Calculated properties

| Crystal | System | Theory | Remark | Result |
|---|---|---|---|---|
| a-HfO₂ (6.7 OH/nm²) | HfCl4 adsorbed on a full inhibitor layer of methanethiol (bound by MeSH + OH* → CH3S* + H2O; 3.3 per nm²), simulation cell cross-section 1.19 nm² | transition-state theory on HSE06-D3(BJ)//r2SCAN+rVV10 | not checked against measurements; one patch of a glass that a learned potential made; with estimated vibrations | Arrhenius activation energy for molecular desorption (250 °C) 1.71 eV; log10(k_des/s⁻¹) for molecular desorption at 150 °C -2.7; log10(k_des/s⁻¹) for molecular desorption at 250 °C 1.2; log10(k_des/s⁻¹) for molecular desorption at 350 °C 3.8 |
| bare Ru(0001) | reaction Ru(EtCp)2 → C14H17Ru* + H* (by C-H scission; Ru(EtCp)2 = bis(ethylcyclopentadienyl)ruthenium) at a full inhibitor layer of octylphosphonic acid (bound by OctPO3H2 → PC8H18O3* + ½ H2; 5.7 per nm²), 1.57 nm² cell, gas at 10 Pa | transition-state theory on r2SCAN+rVV10 | not checked against measurements; a structure isn't fully relaxed; a surface atom is drawn up, over an unknown barrier; from a constrained structure, not a true saddle; the final products' energy is unknown; with estimated vibrations | log10 of the net rate per site in s⁻¹ at 150 °C, for this reaction in the absence of competing ones -141.2; log10 of the net rate per site in s⁻¹ at 250 °C, for this reaction in the absence of competing ones -114.6; log10 of the net rate per site in s⁻¹ at 350 °C, for this reaction in the absence of competing ones -96.4 |
| clean Mo(110) surface | reaction [C6H13S]* + MoO2Cl2 → Cl* + [C6H13S]MoO2Cl* at a full inhibitor layer of hexanethiol (bound by HexSH → C6H13S* + ½ H2; 5.9 per nm²), less one molecule per cell,, simulation cell cross-section 1.54 nm² | r2SCAN+rVV10 | not checked against measurements; other bonds change too; the reference layer relaxed to a lower form | adsorbed-product state energy with respect to the isolated reactants -3.74 eV; reaction energy from the separated reactants to the separated products 1.70 eV |
| TiN(111) + 1 ML O (next-layer N sites) + 1/3 ML H (on O) | tetrakis(dimethylamido)hafnium adsorbed on a full inhibitor layer of 3-hexyne (bound by hexyne + H* → C6H11*; 3.1 per nm²), less one molecule per cell,, in-plane cell area 1.62 nm², pressure of the gas 10 Pa | transition-state theory on rev-vdW-DF2//r2SCAN+rVV10 | not checked against measurements; with estimated vibrations | log10 of the equilibrium fractional coverage by the intact molecule at 250 °C, ignoring reactions -10.9 |
| amorphous SiO2 with 4.1 OH per nm² | MoCl5 adsorbed on a full inhibitor layer of benzoic acid (bound by PhCOOH + OH* → C7H5O2* + H2O; 3.4 per nm²), 1.45 nm² cell | transition-state theory on r2SCAN+rVV10 | not checked against measurements; one patch of a glass that a learned potential made; the slab has a lower form; with estimated vibrations | Arrhenius activation energy for molecular desorption (400 °C) 0.57 eV; log10 A (s⁻¹), molecular desorption, 400 °C 16.5; log10(k_des/s⁻¹) for molecular desorption at 250 °C 11.0; log10(k_des/s⁻¹) for molecular desorption at 400 °C 12.3; log10(k_des/s⁻¹) for molecular desorption at 550 °C 13.0 |
| TiC (100), bare | reaction RuO4 → RuO2* + O* + O*, simulation cell cross-section 1.21 nm² | rev-vdW-DF2//r2SCAN+rVV10 | r2SCAN+rVV10 missed its lab check on barriers; a structure isn't fully relaxed; its electronic state is in doubt; the path was followed in a higher electronic state | E_a from the adsorbed state 1.04 eV; transition-state energy referenced to the reactants at infinite separation -2.88 eV; max ΔE‡ from a minimum on the path 1.32 eV |
| W native oxide, modeled as a-WO₃ with 4.1 OH/nm² | reaction MoCl5 → MoCl4* + Cl* at a full inhibitor layer of 3-hexyne (bound by hexyne + H* → C6H11*; 2.7 per nm²), less one molecule per cell,, in-plane cell area 1.46 nm², pressure of the gas 10 Pa | transition-state theory on HSE06-D3(BJ)//r2SCAN+rVV10 | not checked against measurements; one patch of a glass that a learned potential made; with estimated vibrations | log10 k_fwd (k_fwd in s⁻¹, adsorbed reactant) at 400 °C 5.8 |
| clean W(110) surface | Mo(CO)6 adsorbed on a full inhibitor layer of aniline (bound by aniline → C6H6N* + ½ H2; 2.7 per nm²), simulation cell cross-section 1.48 nm² | transition-state theory on rev-vdW-DF2//r2SCAN+rVV10 | not checked against measurements; with estimated vibrations | Arrhenius activation energy for molecular desorption (250 °C) 0.38 eV; log10(k_des/s⁻¹) for molecular desorption at 150 °C 11.8; log10(k_des/s⁻¹) for molecular desorption at 250 °C 12.7 |
| hydrogen-terminated silicon (110) surface with one H atom on each topmost Si | reaction Si-H* + Hf(MeCp)2Me(OMe) → Si-Hf(MeCp)2Me* + MeOH (Hf(MeCp)2Me(OMe) = methoxo(methyl)bis(methylcyclopentadienyl)hafnium), in-plane cell area 1.25 nm², pressure of the gas 10 Pa | transition-state theory on HSE06-D3(BJ)//r2SCAN+rVV10 | r2SCAN+rVV10 missed its lab check on sticking probabilities; a lower path may exist; the saddle may be that of another motion; with estimated vibrations | log10 k_fwd (k_fwd in s⁻¹, adsorbed reactant) at 250 °C -8.1 |
| amorphous Si3N4 with 4.3 NH2 and 4.3 NH per nm² | reaction N-[C6H12BO2]* + Hf(NMe2)4 → N-Hf(NMe2)3* + [C6H12BO2]NMe2 (Hf(NMe2)4 = tetrakis(dimethylamido)hafnium) at a full inhibitor layer of pinacolborane (bound by HBpin + H* → BC6H12O2* + H2; 1.7 per nm²), less one molecule per cell,, 1.16 nm² cell | r2SCAN+rVV10 | not checked against measurements; crowded by its periodic images; its edge-sharing tetrahedra may be unusually reactive; one patch of a glass that a learned potential made; the slab has a lower form | E_a from the adsorbed state 2.38 eV |
| bare Cu(111) | reaction Mo(NtBu)2(NMe2)2 → C12H29MoN4* + H* (by C-H scission; Mo(NtBu)2(NMe2)2 = bis(tert-butylimido)bis(dimethylamido)molybdenum), 1.48 nm² cell, gas at 10 Pa | transition-state theory on rev-vdW-DF2//r2SCAN+rVV10 | this method missed its lab check on sticking probabilities | log10 k_fwd (k_fwd in s⁻¹, adsorbed reactant) at 250 °C 5.1; log10 of the reverse rate constant in s⁻¹ at 250 °C 9.2; log10 γ (γ = reaction probability per collision) at 250 °C -6.2 |
| bare CoSi2(111), ending in a Si-Co-Si trilayer | HfCl4 adsorbed on a full inhibitor layer of (dimethylamino)trimethylsilane (bound by SiMe3(NMe2) → SiC5H14N* + H*; 2.7 per nm²), 1.10 nm² cell | transition-state theory on optB88-vdW//r2SCAN+rVV10 | not checked against measurements; with estimated vibrations | log10(k_des/s⁻¹) for molecular desorption at 150 °C 11.9; log10(k_des/s⁻¹) for molecular desorption at 250 °C 12.8 |
| amorphous Al2O3 with 7.2 OH per nm² | reaction O-H* + MoCl5 → O-MoCl4* + HCl at a full inhibitor layer of trimethoxy(phenyl)silane (bound by SiPh(OMe)3 + H* → SiC8H11O2* + CH4O; 1.8 per nm²), 1.11 nm² cell | r2SCAN+rVV10 | one patch of a glass that a learned potential made; the slab has a lower form | q_B(reacting O, TS) from Bader charge analysis -1.29 e; q_B(reacting H, TS) from Bader charge analysis 0.49 e; q_B(reacting Mo, TS) from Bader charge analysis 2.20 e; q_B(reacting Cl, TS) from Bader charge analysis -0.50 e |
| hydroxylated hexagonal La2O3(0001), with 10.0 OH per nm² | reaction C6H6N* + H* → aniline at a full inhibitor layer of aniline (bound by aniline + OH* → C6H6N* + H2O; 3.3 per nm²), 1.20 nm² cell | transition-state theory on rev-vdW-DF2//r2SCAN+rVV10 | r2SCAN+rVV10 missed its lab check on layers' densities and losses; other bonds change too; the loss may only thin the layer; the slab has a lower form; the surface has many forms, and lower ones may exist | log10 of the net rate per site in s⁻¹ at 150 °C, for this reaction in the absence of competing ones 4.7; log10 of the net rate per site in s⁻¹ at 250 °C, for this reaction in the absence of competing ones 7.1; log10 of the net rate per site in s⁻¹ at 350 °C, for this reaction in the absence of competing ones 8.4; log10 of the net rate per site in s⁻¹ at 450 °C, for this reaction in the absence of competing ones 9.1 |